Simulation summary

Within RS-DDH, a neutral B-on-N antisite in CaB2N4H16 (C2/m) (69-atom cell) is found to have a calculated largest eigenvalue gap in the neighborhood of the Fermi level of 7.876 eV and a calculated E_gap (HOMO-LUMO) of 7.876 eV.